Computed values

DFT (r2SCAN) gives BaMgAg₃ (No. 194) a reflectance (450 nm) of 70 %, a reflectance (550 nm) of 68 %, a reflectance (633 nm) of 69 % and a reflectance (650 nm) of 69 %.
r²SCAN+rVV10 gives Gd₂O₂BrCl (No. 99) an electrons per atom (filled shells, Br 4p) of 5.4, a band centre from the valence band top (filled shells, Br 4p) of -1.57 eV, an electrons per atom (filled shells, Cl 3p) of 5.5 and a band centre from the valence band top (filled shells, Cl 3p) of -1.96 eV.